Computed values

Task: estimate the LDA result for NiPt3S8 [R-3m, no. 166] (remark: doubtful: it includes the strain energy of another functional's geometry).
Answer: E_form -0.52 eV atom⁻¹

Q: What does GGA-PBEsol give for GaNi3Pt4 [I4/mmm, no. 139]?
A: The shear sound speed (polycrystalline) is 2.367 km s⁻¹ and the Debye temperature ΘD from the average sound velocity is 334.7 K.

Task: estimate the PET-OMat-S+D3(BJ) (machine-learned potential) result for Al2CS [I-42d, no. 122].
Answer: E_form -0.63 eV atom⁻¹

Task: estimate the GGA-PBEsol result for a neutral gallium-on-yttrium antisite defect in Ga12PdY4 [Im-3m, no. 229] (34 atoms per supercell, pure elements as reference) (remark: doubtful).
Answer: energy of formation 3.40 eV